Calculated properties

Crystal, Symmetry, Case, Functional, Remark, Result
LaPdAgSn2 (100), "P4/nmm, no. 129", 4.6 Å film, GGA-PBEsol, -, surface energy per unit area 1.02 J/m²
La2PtGa, P21/m, -, SG4, doubtful: it includes the strain energy of another functional's geometry, formation energy from the elements -0.78 eV/atom